Computed values

Tb3CuSnSe7 (P6_3) by DFT-r2SCAN → hole effective mass mh* in the (001) plane 0.72 m_e, mh* (∥ c) 2.8 m_e